DFT results

When YLa₂SbP in Pmc2₁, no. 26 is calculated with vdW-DF-cx, the calculated band gap Eg is 0.0 eV.
When the (101̄0) surface plane of copper disulfide in R3̄m, no. 166 (8.4 Å film) is calculated with vdW-DF-C09 (remark: doubtful: it includes the strain energy of another functional's geometry), the surface energy σ is 0.8 J/m².